Calculated properties

Compound; System; Theory; Remark; Net W growth per cycle (300 °C) [atoms/nm²]
thermal ALD of tungsten films on W(110) from WF6, with (CH3)3CNH2 as the second reactant; doses: 10 Pa for 2 s then 100 Pa for 10 s, with 5 s purges; a mean-field microkinetic model on r2SCAN+rVV10//rev-vdW-DF2 (worse than guessing on published processes); "this model missed its lab check; no growth of W, with solid WC favoured; that may be false, as this functional puts deposition too far uphill"; 0.00